Relaxed structures from a DFT study of an adlayer of Me-amd on Al/Cu-terminated η2-CuAl(001) (axes b < c < a)

They can include metastable forms and reference structures, such as a clean host or a free molecule. Learned potentials proposed many of the starting structures, and made any amorphous part.

A slab (Al72C8Cu66H18N4), relaxed in rev-vdW-DF2 with the first 96 atoms held:
168
Lattice="12.7364 0 0 -3.9308 11.6078 0 0 0 30" pbc="T T F"
Al 2.988 1.012 6
Al 9.356 1.012 6
Cu 0.957 2.48 6.026
Cu 7.325 2.48 6.026
Al 1.677 4.881 6
Al 8.045 4.881 6
Cu -0.354 6.35 6.026
Cu 6.015 6.35 6.026
Al 0.367 8.75 6
Al 6.735 8.75 6
Cu -1.664 10.219 6.026
Cu 4.704 10.219 6.026
Al 0.236 0.08 6.053
Al 6.604 0.08 6.053
Al -1.074 3.949 6.053
Al 5.294 3.949 6.053
Al -2.385 7.819 6.053
Al 3.984 7.819 6.053
Cu 3.058 3.192 7.314
Cu 9.426 3.192 7.314
Cu 1.748 7.061 7.314
Cu 8.116 7.061 7.314
Cu 0.438 10.931 7.314
Cu 6.806 10.931 7.314
Cu 5.284 1.789 7.399
Cu 11.652 1.789 7.399
Cu 3.973 5.659 7.399
Cu 10.341 5.659 7.399
Cu 2.663 9.528 7.399
Cu 9.031 9.528 7.399
Al 0.909 2.464 8.638
Al 7.277 2.464 8.638
Al -0.401 6.334 8.638
Al 5.967 6.334 8.638
Al -1.711 10.203 8.638
Al 4.657 10.203 8.638
Al 3.487 1.181 8.86
Al 9.855 1.181 8.86
Al 2.177 5.05 8.86
Al 8.545 5.05 8.86
Al 0.866 8.919 8.86
Al 7.235 8.919 8.86
Al 4.754 3.767 9.083
Al 11.123 3.767 9.083
Al 3.444 7.636 9.083
Al 9.812 7.636 9.083
Al 2.134 11.505 9.083
Al 8.502 11.505 9.083
Cu 1.69 0.572 10.321
Cu 8.059 0.572 10.321
Cu 0.38 4.442 10.321
Cu 6.748 4.442 10.321
Cu -0.93 8.311 10.321
Cu 5.438 8.311 10.321
Cu 2.605 3.039 10.406
Cu 8.974 3.039 10.406
Cu 1.295 6.908 10.406
Cu 7.663 6.908 10.406
Cu -0.015 10.777 10.406
Cu 6.353 10.777 10.406
Al 3.986 1.35 11.72
Al 10.354 1.35 11.72
Al 0.37 2.282 11.668
Al 6.738 2.282 11.668
Cu 4.707 3.75 11.694
Cu 11.075 3.75 11.694
Al 2.676 5.219 11.72
Al 9.044 5.219 11.72
Al -0.941 6.151 11.668
Al 5.427 6.151 11.668
Cu 3.397 7.62 11.694
Cu 9.765 7.62 11.694
Al 1.366 9.088 11.72
Al 7.734 9.088 11.72
Al -2.251 10.02 11.668
Al 4.117 10.02 11.668
Cu 2.086 11.489 11.694
Cu 8.455 11.489 11.694
Cu 1.75 0.593 12.982
Cu 8.119 0.593 12.982
Cu 0.44 4.462 12.982
Cu 6.808 4.462 12.982
Cu -0.87 8.331 12.982
Cu 5.498 8.331 12.982
Cu 2.666 3.059 13.067
Cu 9.034 3.059 13.067
Cu 1.355 6.928 13.067
Cu 7.723 6.928 13.067
Cu 0.045 10.798 13.067
Cu 6.413 10.798 13.067
Al 4.659 3.734 14.305
Al 11.028 3.734 14.305
Al 3.349 7.604 14.305
Al 9.717 7.604 14.305
Al 2.039 11.473 14.305
Al 8.407 11.473 14.305
Al 0.846 2.431 14.538
Al 7.214 2.431 14.538
Al -1.772 10.177 14.544
Al 4.596 10.177 14.544
Al -0.426 6.343 14.584
Al 5.942 6.343 14.583
Al 2.148 5.012 14.733
Al 8.516 5.012 14.733
Al 3.443 1.167 14.755
Al 9.811 1.167 14.755
Al 0.81 8.931 14.753
Al 7.178 8.931 14.753
Cu 4.134 5.684 16.039
Cu 10.502 5.684 16.039
Cu 5.43 1.889 16.096
Cu 11.798 1.889 16.096
Cu -0.043 4.306 16.079
Cu 6.325 4.306 16.079
Cu 2.82 9.567 16.076
Cu 9.188 9.567 16.076
Cu 1.227 0.426 16.167
Cu 7.595 0.426 16.167
Cu -1.402 8.117 16.192
Cu 4.966 8.117 16.192
Al 2.64 7.337 17.143
Al 9.008 7.337 17.143
Al 1.369 11.244 17.118
Al 7.737 11.244 17.118
Cu 2.042 4.993 17.237
Cu 8.411 4.993 17.236
Cu 3.355 1.172 17.253
Cu 9.723 1.172 17.253
Al 1.409 2.656 17.266
Al 7.777 2.656 17.266
Cu 0.693 8.817 17.253
Cu 7.061 8.817 17.253
Al -1.273 10.353 17.287
Al 5.095 10.353 17.287
Al 4.227 3.653 17.504
Al 10.595 3.653 17.504
Al -0.141 6.338 17.542
Al 6.227 6.338 17.541
N 4.847 3.844 19.351
N 11.214 3.845 19.351
N -0.724 6.062 19.378
N 5.645 6.061 19.378
H 4.127 1.879 19.499
H 10.497 1.878 19.498
H -0.533 8.139 19.558
H 5.835 8.138 19.559
C -1.051 4.918 20.002
C 5.319 4.917 20.001
C 4.608 2.631 20.144
C 10.976 2.631 20.144
C -0.52 7.255 20.213
C 5.85 7.254 20.213
H 5.548 2.183 20.512
H 11.915 2.186 20.515
H 0.456 7.253 20.73
H 6.827 7.252 20.728
H 3.937 2.812 20.999
H 10.301 2.812 20.997
H -1.324 7.378 20.955
H 5.048 7.375 20.958
C -0.873 4.819 21.5
C 5.501 4.817 21.5
H -0.392 3.867 21.762
H 5.979 3.863 21.76
H -0.259 5.629 21.898
H 6.12 5.625 21.895
H 4.529 4.842 22.019
H 10.89 4.839 22.017

A slab (Al72C12Cu66H27N6), relaxed in rev-vdW-DF2 with the first 96 atoms held:
183
Lattice="12.7364 0 0 -3.9308 11.6078 0 0 0 30" pbc="T T F"
Al 2.988 1.012 6
Al 9.356 1.012 6
Cu 0.957 2.48 6.026
Cu 7.325 2.48 6.026
Al 1.677 4.881 6
Al 8.045 4.881 6
Cu -0.354 6.35 6.026
Cu 6.015 6.35 6.026
Al 0.367 8.75 6
Al 6.735 8.75 6
Cu -1.664 10.219 6.026
Cu 4.704 10.219 6.026
Al 0.236 0.08 6.053
Al 6.604 0.08 6.053
Al -1.074 3.949 6.053
Al 5.294 3.949 6.053
Al -2.385 7.819 6.053
Al 3.984 7.819 6.053
Cu 3.058 3.192 7.314
Cu 9.426 3.192 7.314
Cu 1.748 7.061 7.314
Cu 8.116 7.061 7.314
Cu 0.438 10.931 7.314
Cu 6.806 10.931 7.314
Cu 5.284 1.789 7.399
Cu 11.652 1.789 7.399
Cu 3.973 5.659 7.399
Cu 10.341 5.659 7.399
Cu 2.663 9.528 7.399
Cu 9.031 9.528 7.399
Al 0.909 2.464 8.638
Al 7.277 2.464 8.638
Al -0.401 6.334 8.638
Al 5.967 6.334 8.638
Al -1.711 10.203 8.638
Al 4.657 10.203 8.638
Al 3.487 1.181 8.86
Al 9.855 1.181 8.86
Al 2.177 5.05 8.86
Al 8.545 5.05 8.86
Al 0.866 8.919 8.86
Al 7.235 8.919 8.86
Al 4.754 3.767 9.083
Al 11.123 3.767 9.083
Al 3.444 7.636 9.083
Al 9.812 7.636 9.083
Al 2.134 11.505 9.083
Al 8.502 11.505 9.083
Cu 1.69 0.572 10.321
Cu 8.059 0.572 10.321
Cu 0.38 4.442 10.321
Cu 6.748 4.442 10.321
Cu -0.93 8.311 10.321
Cu 5.438 8.311 10.321
Cu 2.605 3.039 10.406
Cu 8.974 3.039 10.406
Cu 1.295 6.908 10.406
Cu 7.663 6.908 10.406
Cu -0.015 10.777 10.406
Cu 6.353 10.777 10.406
Al 3.986 1.35 11.72
Al 10.354 1.35 11.72
Al 0.37 2.282 11.668
Al 6.738 2.282 11.668
Cu 4.707 3.75 11.694
Cu 11.075 3.75 11.694
Al 2.676 5.219 11.72
Al 9.044 5.219 11.72
Al -0.941 6.151 11.668
Al 5.427 6.151 11.668
Cu 3.397 7.62 11.694
Cu 9.765 7.62 11.694
Al 1.366 9.088 11.72
Al 7.734 9.088 11.72
Al -2.251 10.02 11.668
Al 4.117 10.02 11.668
Cu 2.086 11.489 11.694
Cu 8.455 11.489 11.694
Cu 1.75 0.593 12.982
Cu 8.119 0.593 12.982
Cu 0.44 4.462 12.982
Cu 6.808 4.462 12.982
Cu -0.87 8.331 12.982
Cu 5.498 8.331 12.982
Cu 2.666 3.059 13.067
Cu 9.034 3.059 13.067
Cu 1.355 6.928 13.067
Cu 7.723 6.928 13.067
Cu 0.045 10.798 13.067
Cu 6.413 10.798 13.067
Al 4.659 3.734 14.305
Al 11.028 3.734 14.305
Al 3.349 7.604 14.305
Al 9.717 7.604 14.305
Al 2.039 11.473 14.305
Al 8.407 11.473 14.305
Al 7.199 2.462 14.538
Al -0.482 6.321 14.531
Al -1.778 10.184 14.545
Al 0.902 2.437 14.585
Al 5.955 6.326 14.596
Al 4.626 10.181 14.568
Al 3.465 1.139 14.74
Al 9.811 1.191 14.726
Al 8.521 5.009 14.74
Al 2.128 5.068 14.723
Al 0.822 8.903 14.749
Al 7.2 8.912 14.736
Cu 11.8 1.865 16.03
Cu 4.116 5.723 16.023
Cu 7.643 0.431 16.063
Cu 5.455 1.802 16.095
Cu -0.043 4.288 16.072
Cu 10.505 5.684 16.1
Cu 4.985 8.177 16.128
Cu 2.832 9.566 16.074
Cu 9.183 9.583 16.076
Cu 1.224 0.425 16.191
Cu 6.274 4.306 16.181
Cu -1.387 8.152 16.177
Al 3.967 3.496 17.121
Al 8.958 7.366 17.114
Al 7.674 11.242 17.118
Cu 3.341 1.14 17.232
Cu 9.717 1.166 17.222
Cu 2.038 4.971 17.216
Cu 8.385 5.006 17.231
Al 0.134 6.49 17.235
Cu 0.795 8.856 17.245
Cu 7.022 8.883 17.237
Al -1.137 10.376 17.237
Al 7.778 2.633 17.253
Al 1.134 2.596 17.533
Al 10.624 3.551 17.488
Al 2.942 7.39 17.467
Al 4.88 10.356 17.507
Al 1.669 11.281 17.491
Al 6.154 6.471 17.553
N 11.282 3.794 19.326
N 2.282 11.555 19.342
N 0.446 2.408 19.352
H 9.694 5.152 19.429
N 5.485 6.174 19.376
N 3.42 7.313 19.364
N 4.354 10.428 19.385
H 1.72 0.756 19.49
H 4.337 0.863 19.511
H 7.349 5.248 19.588
H 1.866 8.695 19.613
H 5.922 9.068 19.656
C -0.477 3.153 19.981
C 4.358 6.58 19.982
C 3.392 11.15 19.98
C 5.242 0.724 20.122
C 10.436 4.703 20.107
C 1.242 1.48 20.167
C 6.432 5.391 20.178
C 2.369 7.91 20.199
C 5.389 9.834 20.242
H 5.615 1.735 20.372
H 6.051 4.379 20.413
H -1.723 5.535 20.547
H 1.591 7.179 20.488
H 6.145 10.57 20.569
H 2.051 1.985 20.727
H 0.616 0.912 20.874
H 9.888 4.184 20.913
H 4.945 0.212 21.053
H 6.705 5.898 21.119
H 2.779 8.377 21.11
H 4.958 9.342 21.129
C 4.138 6.17 21.423
C 3.565 11.554 21.428
C -0.418 3.299 21.486
H 7.2 0.994 21.565
H 4.457 5.131 21.575
H 3.085 6.245 21.709
H -0.46 4.363 21.759
H 4.601 11.45 21.76
H 0.494 2.877 21.912
H 11.453 2.814 21.965
H 4.727 6.794 22.115
H 2.929 10.949 22.096

A slab (Al72C12Cu66H27N6), relaxed in rev-vdW-DF2 with the first 96 atoms held:
183
Lattice="12.7364 0 0 -3.9308 11.6078 0 0 0 30" pbc="T T F"
Al 2.988 1.012 6
Al 9.356 1.012 6
Cu 0.957 2.48 6.026
Cu 7.325 2.48 6.026
Al 1.677 4.881 6
Al 8.045 4.881 6
Cu -0.354 6.35 6.026
Cu 6.015 6.35 6.026
Al 0.367 8.75 6
Al 6.735 8.75 6
Cu -1.664 10.219 6.026
Cu 4.704 10.219 6.026
Al 0.236 0.08 6.053
Al 6.604 0.08 6.053
Al -1.074 3.949 6.053
Al 5.294 3.949 6.053
Al -2.385 7.819 6.053
Al 3.984 7.819 6.053
Cu 3.058 3.192 7.314
Cu 9.426 3.192 7.314
Cu 1.748 7.061 7.314
Cu 8.116 7.061 7.314
Cu 0.438 10.931 7.314
Cu 6.806 10.931 7.314
Cu 5.284 1.789 7.399
Cu 11.652 1.789 7.399
Cu 3.973 5.659 7.399
Cu 10.341 5.659 7.399
Cu 2.663 9.528 7.399
Cu 9.031 9.528 7.399
Al 0.909 2.464 8.638
Al 7.277 2.464 8.638
Al -0.401 6.334 8.638
Al 5.967 6.334 8.638
Al -1.711 10.203 8.638
Al 4.657 10.203 8.638
Al 3.487 1.181 8.86
Al 9.855 1.181 8.86
Al 2.177 5.05 8.86
Al 8.545 5.05 8.86
Al 0.866 8.919 8.86
Al 7.235 8.919 8.86
Al 4.754 3.767 9.083
Al 11.123 3.767 9.083
Al 3.444 7.636 9.083
Al 9.812 7.636 9.083
Al 2.134 11.505 9.083
Al 8.502 11.505 9.083
Cu 1.69 0.572 10.321
Cu 8.059 0.572 10.321
Cu 0.38 4.442 10.321
Cu 6.748 4.442 10.321
Cu -0.93 8.311 10.321
Cu 5.438 8.311 10.321
Cu 2.605 3.039 10.406
Cu 8.974 3.039 10.406
Cu 1.295 6.908 10.406
Cu 7.663 6.908 10.406
Cu -0.015 10.777 10.406
Cu 6.353 10.777 10.406
Al 3.986 1.35 11.72
Al 10.354 1.35 11.72
Al 0.37 2.282 11.668
Al 6.738 2.282 11.668
Cu 4.707 3.75 11.694
Cu 11.075 3.75 11.694
Al 2.676 5.219 11.72
Al 9.044 5.219 11.72
Al -0.941 6.151 11.668
Al 5.427 6.151 11.668
Cu 3.397 7.62 11.694
Cu 9.765 7.62 11.694
Al 1.366 9.088 11.72
Al 7.734 9.088 11.72
Al -2.251 10.02 11.668
Al 4.117 10.02 11.668
Cu 2.086 11.489 11.694
Cu 8.455 11.489 11.694
Cu 1.75 0.593 12.982
Cu 8.119 0.593 12.982
Cu 0.44 4.462 12.982
Cu 6.808 4.462 12.982
Cu -0.87 8.331 12.982
Cu 5.498 8.331 12.982
Cu 2.666 3.059 13.067
Cu 9.034 3.059 13.067
Cu 1.355 6.928 13.067
Cu 7.723 6.928 13.067
Cu 0.045 10.798 13.067
Cu 6.413 10.798 13.067
Al 4.659 3.734 14.305
Al 11.028 3.734 14.305
Al 3.349 7.604 14.305
Al 9.717 7.604 14.305
Al 2.039 11.473 14.305
Al 8.407 11.473 14.305
Al 7.199 2.463 14.538
Al -0.482 6.322 14.531
Al -1.776 10.184 14.546
Al 0.903 2.438 14.587
Al 5.953 6.325 14.595
Al 4.625 10.181 14.567
Al 3.466 1.14 14.738
Al 9.812 1.192 14.722
Al 8.52 5.009 14.741
Al 2.126 5.069 14.726
Al 0.822 8.904 14.75
Al 7.201 8.912 14.735
Cu 11.8 1.866 16.028
Cu 4.115 5.722 16.025
Cu 7.642 0.43 16.061
Cu 5.456 1.802 16.095
Cu -0.044 4.29 16.074
Cu 10.506 5.687 16.099
Cu 4.985 8.177 16.127
Cu 2.832 9.566 16.075
Cu 9.184 9.584 16.075
Cu 1.225 0.427 16.193
Cu 6.275 4.306 16.181
Cu -1.385 8.153 16.178
Al 3.968 3.496 17.122
Al 8.957 7.366 17.11
Al 7.677 11.244 17.117
Cu 3.342 1.14 17.23
Cu 9.716 1.163 17.215
Cu 2.038 4.967 17.223
Cu 8.387 5.005 17.233
Al 0.137 6.492 17.237
Cu 0.796 8.858 17.248
Cu 7.023 8.885 17.235
Al -1.138 10.377 17.242
Al 7.778 2.633 17.254
Al 1.126 2.598 17.542
Al 10.617 3.551 17.478
Al 6.158 6.473 17.548
Al 2.944 7.389 17.47
Al 4.882 10.355 17.503
Al 1.672 11.283 17.495
N 11.257 3.738 19.323
N 2.3 11.573 19.341
N 0.425 2.356 19.356
H 9.976 5.387 19.422
N 5.503 6.191 19.376
N 3.431 7.32 19.366
N 4.366 10.435 19.383
H 4.371 0.91 19.507
H 2.023 1.016 19.51
H 7.382 5.295 19.588
H 1.874 8.699 19.612
H 5.93 9.071 19.657
C -0.572 3.001 19.981
C 4.378 6.599 19.985
C 3.412 11.171 19.976
C 5.275 0.763 20.118
C 10.435 4.664 20.113
C 1.257 1.459 20.164
C 6.465 5.43 20.181
C 2.383 7.92 20.202
C 5.403 9.845 20.239
H 5.663 1.772 20.356
H 6.099 4.416 20.429
H 1.609 7.189 20.501
H 0.675 0.621 20.587
H 9.611 4.154 20.646
H 6.165 10.582 20.554
H -1.699 5.234 20.839
H 1.774 1.984 20.986
H 4.975 0.265 21.055
H 6.736 5.951 21.115
H 2.796 8.398 21.105
H 4.976 9.365 21.135
C 4.171 6.206 21.433
C 3.6 11.596 21.416
H 7.256 1.045 21.535
C -0.661 2.881 21.487
H 4.505 5.174 21.599
H 3.119 6.272 21.724
H 4.636 11.479 21.746
H -0.566 1.829 21.789
H 11.13 3.261 21.879
H 0.163 3.428 21.974
H 4.755 6.848 22.113
H 2.955 11.017 22.097

A slab (Al72C12Cu66H27N6), relaxed in rev-vdW-DF2 with the first 96 atoms held:
183
Lattice="12.7364 0 0 -3.9308 11.6078 0 0 0 30" pbc="T T F"
Al 2.988 1.012 6
Al 9.356 1.012 6
Cu 0.957 2.48 6.026
Cu 7.325 2.48 6.026
Al 1.677 4.881 6
Al 8.045 4.881 6
Cu -0.354 6.35 6.026
Cu 6.015 6.35 6.026
Al 0.367 8.75 6
Al 6.735 8.75 6
Cu -1.664 10.219 6.026
Cu 4.704 10.219 6.026
Al 0.236 0.08 6.053
Al 6.604 0.08 6.053
Al -1.074 3.949 6.053
Al 5.294 3.949 6.053
Al -2.385 7.819 6.053
Al 3.984 7.819 6.053
Cu 3.058 3.192 7.314
Cu 9.426 3.192 7.314
Cu 1.748 7.061 7.314
Cu 8.116 7.061 7.314
Cu 0.438 10.931 7.314
Cu 6.806 10.931 7.314
Cu 5.284 1.789 7.399
Cu 11.652 1.789 7.399
Cu 3.973 5.659 7.399
Cu 10.341 5.659 7.399
Cu 2.663 9.528 7.399
Cu 9.031 9.528 7.399
Al 0.909 2.464 8.638
Al 7.277 2.464 8.638
Al -0.401 6.334 8.638
Al 5.967 6.334 8.638
Al -1.711 10.203 8.638
Al 4.657 10.203 8.638
Al 3.487 1.181 8.86
Al 9.855 1.181 8.86
Al 2.177 5.05 8.86
Al 8.545 5.05 8.86
Al 0.866 8.919 8.86
Al 7.235 8.919 8.86
Al 4.754 3.767 9.083
Al 11.123 3.767 9.083
Al 3.444 7.636 9.083
Al 9.812 7.636 9.083
Al 2.134 11.505 9.083
Al 8.502 11.505 9.083
Cu 1.69 0.572 10.321
Cu 8.059 0.572 10.321
Cu 0.38 4.442 10.321
Cu 6.748 4.442 10.321
Cu -0.93 8.311 10.321
Cu 5.438 8.311 10.321
Cu 2.605 3.039 10.406
Cu 8.974 3.039 10.406
Cu 1.295 6.908 10.406
Cu 7.663 6.908 10.406
Cu -0.015 10.777 10.406
Cu 6.353 10.777 10.406
Al 3.986 1.35 11.72
Al 10.354 1.35 11.72
Al 0.37 2.282 11.668
Al 6.738 2.282 11.668
Cu 4.707 3.75 11.694
Cu 11.075 3.75 11.694
Al 2.676 5.219 11.72
Al 9.044 5.219 11.72
Al -0.941 6.151 11.668
Al 5.427 6.151 11.668
Cu 3.397 7.62 11.694
Cu 9.765 7.62 11.694
Al 1.366 9.088 11.72
Al 7.734 9.088 11.72
Al -2.251 10.02 11.668
Al 4.117 10.02 11.668
Cu 2.086 11.489 11.694
Cu 8.455 11.489 11.694
Cu 1.75 0.593 12.982
Cu 8.119 0.593 12.982
Cu 0.44 4.462 12.982
Cu 6.808 4.462 12.982
Cu -0.87 8.331 12.982
Cu 5.498 8.331 12.982
Cu 2.666 3.059 13.067
Cu 9.034 3.059 13.067
Cu 1.355 6.928 13.067
Cu 7.723 6.928 13.067
Cu 0.045 10.798 13.067
Cu 6.413 10.798 13.067
Al 4.659 3.734 14.305
Al 11.028 3.734 14.305
Al 3.349 7.604 14.305
Al 9.717 7.604 14.305
Al 2.039 11.473 14.305
Al 8.407 11.473 14.305
Al 7.203 2.444 14.533
Al -1.773 10.157 14.533
Al 4.588 10.19 14.537
Al 0.869 2.469 14.57
Al -0.402 6.33 14.614
Al 5.95 6.315 14.59
Al 3.46 1.146 14.743
Al 9.812 1.168 14.745
Al 2.142 5.038 14.725
Al 8.51 4.997 14.723
Al 0.824 8.937 14.741
Al 7.203 8.931 14.734
Cu 4.107 5.738 16.049
Cu 10.479 5.691 16.021
Cu 1.268 0.435 16.066
Cu 5.445 1.841 16.079
Cu 11.806 1.869 16.074
Cu -0.065 4.278 16.143
Cu 5.029 8.173 16.091
Cu 2.85 9.516 16.099
Cu 9.185 9.63 16.092
Cu 7.611 0.417 16.164
Cu 6.245 4.305 16.186
Cu -1.387 8.11 16.176
Al 3.883 3.496 17.103
Al 9.013 7.385 17.113
Al 1.374 11.182 17.098
Cu 3.342 1.096 17.245
Cu 9.757 1.186 17.24
Al 7.805 2.668 17.225
Cu 1.976 5.051 17.222
Cu 8.345 5.057 17.199
Cu 0.773 8.677 17.217
Cu 7.108 8.919 17.236
Al -1.251 10.309 17.263
Al 5.2 10.406 17.25
Al 1.175 2.504 17.504
Al 10.55 3.657 17.461
Al 6.197 6.495 17.532
Al 2.958 7.381 17.54
Al 7.998 11.412 17.497
Al -0.186 6.318 17.595
N 0.791 2.137 19.382
N 10.854 3.993 19.366
N -0.983 6.169 19.39
N 5.588 6.293 19.378
N 3.653 7.629 19.363
H 2.303 9.227 19.438
N 8.638 11.588 19.351
H 7.264 5.046 19.527
H 7.692 9.725 19.538
H 10.511 1.941 19.607
H 1.208 4.174 19.634
H -0.162 8.083 19.595
C 0.458 0.985 19.985
C -1.624 5.153 19.987
C 4.608 6.951 20.016
C 2.863 8.593 20.142
C 8.326 10.392 20.144
C 10.4 2.867 20.193
C 1.238 3.248 20.232
C 6.495 5.474 20.19
C -0.796 7.394 20.173
H -1.749 7.924 20.358
H 9.232 9.817 20.411
H 9.332 2.943 20.468
H 2.28 3.124 20.581
H 5.971 4.627 20.668
H 3.504 9.254 20.749
H 2.123 8.107 20.802
H 7.012 6.06 20.97
H 11 2.761 21.112
H 0.581 3.39 21.106
H -0.303 7.204 21.142
H 7.772 10.635 21.067
C 0.818 0.788 21.442
C 10.642 5.349 21.413
H 10.185 6.341 21.526
C 4.604 6.928 21.529
H -2.708 11.387 21.597
H 9.901 4.601 21.707
H 1.57 1.507 21.778
H 4.774 5.908 21.896
H 3.662 7.288 21.948
H 5.42 7.553 21.929
H -0.066 0.885 22.093
H -1.254 5.299 22.126

A slab (Al72C12Cu66H27N6), relaxed in rev-vdW-DF2 with the first 96 atoms held:
183
Lattice="12.7364 0 0 -3.9308 11.6078 0 0 0 30" pbc="T T F"
Al 2.988 1.012 6
Al 9.356 1.012 6
Cu 0.957 2.48 6.026
Cu 7.325 2.48 6.026
Al 1.677 4.881 6
Al 8.045 4.881 6
Cu -0.354 6.35 6.026
Cu 6.015 6.35 6.026
Al 0.367 8.75 6
Al 6.735 8.75 6
Cu -1.664 10.219 6.026
Cu 4.704 10.219 6.026
Al 0.236 0.08 6.053
Al 6.604 0.08 6.053
Al -1.074 3.949 6.053
Al 5.294 3.949 6.053
Al -2.385 7.819 6.053
Al 3.984 7.819 6.053
Cu 3.058 3.192 7.314
Cu 9.426 3.192 7.314
Cu 1.748 7.061 7.314
Cu 8.116 7.061 7.314
Cu 0.438 10.931 7.314
Cu 6.806 10.931 7.314
Cu 5.284 1.789 7.399
Cu 11.652 1.789 7.399
Cu 3.973 5.659 7.399
Cu 10.341 5.659 7.399
Cu 2.663 9.528 7.399
Cu 9.031 9.528 7.399
Al 0.909 2.464 8.638
Al 7.277 2.464 8.638
Al -0.401 6.334 8.638
Al 5.967 6.334 8.638
Al -1.711 10.203 8.638
Al 4.657 10.203 8.638
Al 3.487 1.181 8.86
Al 9.855 1.181 8.86
Al 2.177 5.05 8.86
Al 8.545 5.05 8.86
Al 0.866 8.919 8.86
Al 7.235 8.919 8.86
Al 4.754 3.767 9.083
Al 11.123 3.767 9.083
Al 3.444 7.636 9.083
Al 9.812 7.636 9.083
Al 2.134 11.505 9.083
Al 8.502 11.505 9.083
Cu 1.69 0.572 10.321
Cu 8.059 0.572 10.321
Cu 0.38 4.442 10.321
Cu 6.748 4.442 10.321
Cu -0.93 8.311 10.321
Cu 5.438 8.311 10.321
Cu 2.605 3.039 10.406
Cu 8.974 3.039 10.406
Cu 1.295 6.908 10.406
Cu 7.663 6.908 10.406
Cu -0.015 10.777 10.406
Cu 6.353 10.777 10.406
Al 3.986 1.35 11.72
Al 10.354 1.35 11.72
Al 0.37 2.282 11.668
Al 6.738 2.282 11.668
Cu 4.707 3.75 11.694
Cu 11.075 3.75 11.694
Al 2.676 5.219 11.72
Al 9.044 5.219 11.72
Al -0.941 6.151 11.668
Al 5.427 6.151 11.668
Cu 3.397 7.62 11.694
Cu 9.765 7.62 11.694
Al 1.366 9.088 11.72
Al 7.734 9.088 11.72
Al -2.251 10.02 11.668
Al 4.117 10.02 11.668
Cu 2.086 11.489 11.694
Cu 8.455 11.489 11.694
Cu 1.75 0.593 12.982
Cu 8.119 0.593 12.982
Cu 0.44 4.462 12.982
Cu 6.808 4.462 12.982
Cu -0.87 8.331 12.982
Cu 5.498 8.331 12.982
Cu 2.666 3.059 13.067
Cu 9.034 3.059 13.067
Cu 1.355 6.928 13.067
Cu 7.723 6.928 13.067
Cu 0.045 10.798 13.067
Cu 6.413 10.798 13.067
Al 4.659 3.734 14.305
Al 11.028 3.734 14.305
Al 3.349 7.604 14.305
Al 9.717 7.604 14.305
Al 2.039 11.473 14.305
Al 8.407 11.473 14.305
Al 7.199 2.462 14.538
Al -0.482 6.321 14.53
Al -1.778 10.183 14.545
Al 0.902 2.437 14.585
Al 5.955 6.326 14.596
Al 4.626 10.181 14.568
Al 3.465 1.139 14.74
Al 9.81 1.191 14.726
Al 8.521 5.009 14.74
Al 2.127 5.068 14.723
Al 0.822 8.903 14.749
Al 7.2 8.911 14.736
Cu 11.8 1.864 16.029
Cu 4.115 5.722 16.022
Cu 7.642 0.43 16.064
Cu 5.455 1.801 16.096
Cu -0.044 4.287 16.072
Cu 10.505 5.683 16.1
Cu 4.984 8.176 16.129
Cu 2.831 9.565 16.074
Cu 9.183 9.582 16.076
Cu 1.224 0.425 16.191
Cu 6.274 4.305 16.18
Cu -1.387 8.151 16.177
Al 3.966 3.495 17.121
Al 8.958 7.365 17.114
Al 7.674 11.241 17.118
Cu 3.341 1.139 17.233
Cu 9.716 1.165 17.222
Cu 2.038 4.969 17.215
Cu 8.385 5.005 17.231
Al 0.133 6.489 17.235
Cu 0.795 8.855 17.245
Cu 7.022 8.881 17.238
Al -1.137 10.375 17.237
Al 7.778 2.632 17.254
Al 1.134 2.595 17.533
Al 10.623 3.55 17.488
Al 2.941 7.389 17.465
Al 4.879 10.355 17.508
Al 1.668 11.28 17.492
Al 6.154 6.47 17.553
N 11.28 3.791 19.326
N 2.281 11.551 19.344
N 0.443 2.402 19.352
H 9.696 5.152 19.43
N 5.483 6.166 19.374
N 3.417 7.305 19.363
N 4.351 10.421 19.386
H 1.709 0.744 19.485
H 4.339 0.866 19.51
H 7.35 5.248 19.59
H 1.867 8.689 19.618
H 5.919 9.059 19.653
C -0.48 3.147 19.981
C 4.352 6.566 19.978
C 3.388 11.141 19.982
C 5.241 0.719 20.125
C 10.436 4.7 20.108
C 1.232 1.467 20.164
C 6.427 5.38 20.175
C 2.365 7.896 20.199
C 5.383 9.821 20.242
H 5.617 1.726 20.383
H 6.05 4.364 20.396
H 1.582 7.166 20.477
H -1.722 5.529 20.551
H 6.138 10.555 20.578
H 2.042 1.966 20.728
H 0.601 0.899 20.866
H 9.885 4.18 20.912
H 4.938 0.202 21.051
H 6.691 5.878 21.123
H 2.772 8.353 21.116
H 4.95 9.322 21.125
C 4.123 6.14 21.413
C 3.557 11.535 21.434
C -0.423 3.289 21.486
H 7.195 0.976 21.577
H 4.446 5.101 21.557
H 3.068 6.207 21.691
H -0.463 4.352 21.763
H 4.591 11.425 21.77
H 0.489 2.864 21.911
H 11.447 2.802 21.963
H 4.703 6.76 22.117
H 2.915 10.928 22.094
